Computed values

bare Ru(0001), surface Ru atom (bonded to 9 Ru, and to O of the adsorbate; level with the adsorbate-free surface's top heavy atom; one of 3 alike) beside intact adsorbed O2, coverage 0.99 per nm² by r2SCAN on r2SCAN+rVV10 geometries (remark: at best metastable, as a reacted form is lower) -> Ru Bader charge (ground state) 0.17 e, atoms-in-molecules (AIM) charge on Ru with the core vacancy present and its charge counted -0.12 e, range of initial-state Ru 3d5/2 core-level shifts among like atoms (max − min) 0.09 eV